Calculated properties

[HSE06 hybrid DFT] bismuth phosphide (R3m), pressure: 0.5 GPa (remark: doubtful: it includes the strain energy of another functional's geometry): enthalpy relative to the C2/m phase = 26.49 meV per atom